DFT results

Within DFT (r2SCAN), intergranular Ta in bcc Mo (Σ19 (116)[1-10] symmetric tilt boundary) (substitutional at Mo site, 3.27 solute atoms/nm²) is found to have a shortest tantalum-molybdenum distance of 2.63 Å, a Bader charge on the tantalum solute of 0.77 e and a Δδ$_{n}$ (normal expansion, relative to clean GB) of -0.02 Å.